{"compound": "Ge3SiC", "space_group": "Cm", "system": "N substituting for C (next to 3 Ge and 1 Si), 1 in 6", "method": "DFT-HSE06", "ΔE_sub [eV]": 0.02}
{"compound": "YFe2Ga2C", "space_group": "P4/mmm", "system": "La-on-Y substitution (LaY), substitution level 1/4", "method": "DFT-r2SCAN", "ΔE_sub [eV]": 0.50}